Task: estimate the PBEsol result for the band of the bend of OH bonded to Hf and Si (one mode per cell) at the reacting site before the step O-H* + O-HfI3* → (O)2HfI2* + HI (earlier: HfI4 binds at O-H and loses I as HI) on amorphous SiO2 with 4.1 OH per nm² (1.5 nm² cell) (remark: not checked against measurements; one small patch, and a learned potential made the glass).
Answer: IR band intensity per simulation cell (electric field along the surface normal) 59 km/mol

Q: What does r2SCAN+rVV10 give for the band of the bend of SiH bonded to four Si (2 modes per cell) at the reacting site after the step BH3(g) → BH2* + H* (at an adatom and the nearest rest atom (bare Si and bare Si)) on clean silicon (111)-2×2 with adatoms (cell covering 1.5 square nanometres) (remark: not checked against measurements; the product may have lower forms)?
A: The IR band intensity per simulation cell (electric field along the surface normal) is 0.0 km/mol.